Computed values

1. tetragonal HfZrMn2Rh2Ge2 (#115): LC-ωPBE (remark: doubtful: it includes the strain energy of another functional's geometry) energy of mixing ΔE_mix (reference states: ZrMnRhGe and HfMnRhGe, both in space group F-43m) -0.445 meV/atom